First-principles data

We ran DFT (r2SCAN) on YCoSi2 (Cmcm) and found that its mean atomic volume is 16.1 Å³/atom.
When hexagonal RbCuF4 (P-62m) is calculated with DFT (r2SCAN), the mean atomic volume is 15.1 Å³/atom.
We ran DFT (r2SCAN) on BaLaPt7 (R-3m) and found that its mean atomic volume is 19.6 Å³/atom.
When tetragonal Co2Al2Si (P-4c2) is calculated with DFT (PBE), the mean atomic volume is 12.8 Å³/atom.